Calculated properties

Crystal, Space group, System, Theory, Remark, Fermi-level DOS per atom [states/(eV atom)]
Al, Fm-3m, "randomly placed W atoms on Al sites, 2.9 per 100 lattice sites", LDA on PBEsol geometries, -, 0.40
Ti, P63/mmc, "freestanding 0.42-nm-diameter nanowire oriented along the [10-10] direction, 4-atom repeat unit", DFT (r2SCAN), "magnetic here, unlike the bulk, perhaps spuriously; a lower magnetic state may have been missed", 1.14